DFT results

Task: estimate the r2SCAN+rVV10 result for H-covered bixbyite In2O3(111) (10.1 H/nm², initially bare) (1.78 nm² supercell) (remark: a rebuilt layer, which a real surface needn't reach; electrons probably enter the slab's conduction band, so it's sensitive to the cell and method; from a provisional projection).
Answer: mean ICOHP for H-O pairs where the added H binds to 1 O -9.25 eV and ICOBI bond index of the H–O bonds, averaged over added H with O coordination number 1 0.80

Q: What does r2SCAN+rVV10 give for initially bare monoclinic HfO2(-111), after adsorbing 5.3 HBr per nm² (1.31 nm² cell) (remark: a rebuilt layer, which a real surface needn't reach; from a provisional projection)?
A: The mean ICOHP for H-O pairs where the added H binds to 1 O is -8.80 eV and the ICOBI bond index of the H–O bonds, averaged over added H with O coordination number 1 is 0.72.